DFT results

We ran GGA-PBEsol on Al4Se5S (P1) and found that its CBM effective mass is 0.20 mₑ.

When CdZn7S5Se3 (P3m1) is calculated with N12, the CBM effective mass is 0.17 mₑ.

When LuScCu2O2Se2 (P4mm) is calculated with PBEsol+U+D3(BJ)-ATM, the CBM effective mass is 1.50 mₑ.

When MgCd2STe2 (P3m1) is calculated with N12, the CBM effective mass is 0.12 mₑ.

We ran r²SCAN on Be2SnPbP4 (I-4) and found that its CBM effective mass is 0.31 mₑ.

When CsRb2Au3Bi2 (R-3m) is calculated with SCAN (remark: doubtful), the CBM effective mass is 0.35 mₑ.

We ran GGA-PBEsol on AgAlGeSeS3 (P1) and found that its CBM effective mass is 0.25 mₑ.

We ran LDA on MgTiF6 (magnesium hexafluorotitanate) (Fm-3m) (remark: doubtful) and found that its CBM effective mass is 5.42 mₑ.

When K2AcSbSe4 (P2/m) is calculated with GGA-PBEsol (remark: doubtful), the CBM effective mass is 0.28 mₑ.

When YSc2InN4 (I4/mmm) is calculated with r²SCAN, the CBM effective mass is 0.36 mₑ.

We ran r²SCAN on Cs2AuF (Cmcm) and found that its CBM effective mass is 0.66 mₑ.

We ran optB88-vdW on Ag3TaSe4 (P-43m) and found that its CBM effective mass is 0.42 mₑ.

When PbB2Se2S2 (C2) is calculated with TASK (remark: doubtful), the CBM effective mass is 0.79 mₑ.

When Pb2HgSn2S5 (R-3m) is calculated with HISS, the CBM effective mass is 0.20 mₑ.

We ran rVV10 on Sc2Br4ICl (Cm) and found that its CBM effective mass is 1.29 mₑ.

When YIn5O9 (Cm) is calculated with GGA-PBEsol, the CBM effective mass is 0.20 mₑ.

When AlGaS3 (Cc) is calculated with GGA-PBEsol, the CBM effective mass is 0.28 mₑ.

When BaCaOSe (P63mc) is calculated with BEEF-vdW, the CBM effective mass is 0.34 mₑ.

When BaPbTe2 (R3m) is calculated with GGA-PBEsol, the CBM effective mass is 0.21 mₑ.

When In5Al2P7 (R3m) is calculated with GGA-PBEsol, the CBM effective mass is 0.09 mₑ.

When Ga2BAlN3As (Pm) is calculated with SCAN, the CBM effective mass is 0.22 mₑ.

We ran GGA-PBEsol on B7NSb6 (R3) and found that its CBM effective mass is 0.32 mₑ.

We ran GGA-PBEsol on AlVO4 (aluminum vanadate) (P2/c) and found that its CBM effective mass is 1.88 mₑ.

We ran r²SCAN on Na3In3SeS5 (P31m) (remark: doubtful) and found that its CBM effective mass is 0.51 mₑ.

When In2Al5As7 (R3m) is calculated with LDA, the CBM effective mass is 0.06 mₑ.

We ran TASK on YInP2O8 (I-4m2) and found that its CBM effective mass is 0.61 mₑ.

We ran GGA-PBEsol on Cu2TaNbO6 (C2/m) (remark: doubtful) and found that its CBM effective mass is 1.68 mₑ.

When MgGa2SiSb4 (I-42m) is calculated with AM05 (remark: doubtful: the gap is so narrow that the bands may be inverted), the CBM effective mass is 0.03 mₑ.

We ran HSE06+D3(BJ) on Tl2Ga2SSe3 (R3m) and found that its CBM effective mass is 0.11 mₑ.

We ran r²SCAN+D3(BJ) on Mg4ZrSnO8 (P2/m) and found that its CBM effective mass is 0.49 mₑ.

We ran GGA-PBEsol on La4O4TeS (Cmmm) and found that its CBM effective mass is 0.64 mₑ.

When Mg3PbSe4 (I-42m) is calculated with r²SCAN+D3(BJ) (remark: doubtful), the CBM effective mass is 0.54 mₑ.